Computed values

Compound	Symmetry	System	Method	Remark	Binding energy to the dislocation in charge state +3 (positive = attractive) [eV]	Binding energy to the dislocation in charge state +2 (positive = attractive) [eV]	Binding energy to the dislocation in charge state +1 (positive = attractive) [eV]
hexagonal SiC	P63mc, No. 186	Al_i at the Si-terminated core of the 30° Shockley partial of a basal-plane dislocation, 4H polytype, Burgers vector 1/3⟨1-100⟩, line along ⟨11-20⟩, glide plane (0001), core structure: glide set, with its core atoms paired along the line, one defect per 12.3 Å of line	DFT (r2SCAN)	this method missed its lab check in Si	1.35	1.70	2.08